Calculated properties

Au1 Cu3 Te2 (I4132, cubic) by DFT-PBEsol -> volume 19 Å³ per atom
C20H16 (P-1, triclinic), P = 4.5 GPa by rVV10 (remark: doubtful: the cell isn't fully relaxed) -> calculated smallest direct gap 2.554 eV